MgLa2O4 (magnesium lanthanum oxide) [#64] by GW (G₀W₀@r2SCAN) => computed largest E_g near the Fermi energy 4.944 eV, computed ε(lowest unoccupied) − ε(highest occupied) 4.944 eV
cubic perovskite strontium ferrate(IV) [#221], P substituting for O, 1 in 24 by r2SCAN-L (remark: doubtful) => spin polarization P close to the Fermi level -44.99 %
Cl4 Cs2 F2 Ge1 [#139], Ga substituting for Ge, 1 in 4 by WC (remark: doubtful) => cell spin magnetic moment 0.004 Bohr magnetons, highest spin magnetic moment among all atomic sites 0.000 Bohr magnetons
Rh3Sn [I4/mmm], (100) surface, 7.9 Å film by r2SCAN+rVV10 (remark: doubtful: it includes the strain energy of another functional's geometry) => γ_surf 2.16 J/m2
Co2PdSe4 (cobalt palladium selenide) [#12] by r2SCAN+SOC => density of states within about 0.4 eV of the Fermi energy 0.491 states/eV per atom, ΔH_mix relative to Pd3Se4 (C2/m) and Co3Se4 (C2/m) 0.143 meV/atom
marrite (AgPbAsS3), (001) surface, 10.9 Å film by DFT (r2SCAN) => γ_surf 0.28 J/m2
Fe-Ni-Ga compound Fe4NiGa2 [#12] by DFT-PBEsol => unit-cell edge length a 6.910 angstrom, lattice constant b 3.985 angstrom, lattice parameter c 6.258 angstrom, calculated density 8.736 g/cm³, mean nearest-neighbour (NN) spacing 2.417 angstrom, avg. distance from Ga to its 14 NNs 2.639 angstrom
Ta-Al compound Ta6Al7 [#166], (10-11) surface, 4.4 Å film by hybrid DFT (HSE06) => computed E_g 0.00 eV
Bi3 Sb1 Se1 Te5 [#160] by DD-r2SCANH => computed largest E_g near the Fermi energy 0.717 eV, computed ε(lowest unoccupied) − ε(highest occupied) 0.717 eV
La8As5P [I-4] by HISS => density of states within about 0.4 eV of the Fermi energy 0.743 states/eV per atom
Sr4Bi2O (strontium bismuth oxide) [#11], neutral Sr vacancy (site 3 of 3), 28-atom cell, from the pure elements by DFT (r2SCAN) => formation energy 3.30 eV
Ta-Co-Ni compound TaCoNi2 [#119] by DFT (r2SCAN) => formation energy per atom -0.19 eV atom⁻¹